| Crystal | Space group | Case | Method | Average volume per atom [A^3/atom] |
|---|---|---|---|---|
| ReK₂Cl₂F₄ | I4/mmm | - | r2SCAN | 24.9 |
| AlZr₂Sb₂ | P1 | - | r2SCAN+rVV10 | 21.7 |
| BiSr₆NaPo₆Te₂ | Fm3̄m | - | r2SCAN+rVV10 | 38.0 |
| H₄Si₉O₁₆ | I4̄ | - | r2SCAN+rVV10 | 15.2 |
| Hf₃O₄ | P2₁ | - | r2SCAN | 13.1 |
| Ge₂Sb₂Te₅ | R3̄m | - | vdW-DF3-opt2 | 30.7 |
| NiBaTe₃ | P2₁/c | - | r2SCAN | 32.1 |
| BaNi2Fe2N4 | P2 | - | r2SCAN | 14.6 |
| CuP | Cmcm | ISPIN = 1 | r2SCAN+rVV10 | 14.5 |
| PtPdNi₄ | P4/mmm | - | r2SCAN | 12.2 |
| HfGaBO₅ | P1̄ | - | r2SCAN | 10.2 |
| BiRhCo | Cmcm | - | r2SCAN+rVV10 | 17.5 |
| V₄O₁₀H | Aem2 | - | HSE06 | 13.1 |
| Co₄Si₃ | P2₁ | - | r2SCAN | 10.8 |
| TiGaSc₂O₅ | Pm | - | r2SCAN+U | 13.1 |
| MnCaO₂ | C2/c | - | r2SCAN+U | 12.3 |